Calculated properties

When Cd2MgZnTe4 in Aem2 is calculated with PET-OMat-S (machine-learned potential), the mean atomic volume is 34.1 Å³ per atom.